First-principles data

1. SiC [F4̄3m, cubic], 90° Shockley partial dislocation, Burgers vector 1/6⟨112⟩, line along ⟨110⟩, glide plane (111), core structure: glide set, with the double-period reconstruction, dipole array with cores 15 Å apart: r²SCAN (remark: not checked against measurements) shortest Si-C bond length at the C core 1.82 Å, max. Si-C bond length, C core 2.01 Å, d_min(C-C) at the C core 1.68 Å, maximum C–C bond length at the C core 1.69 Å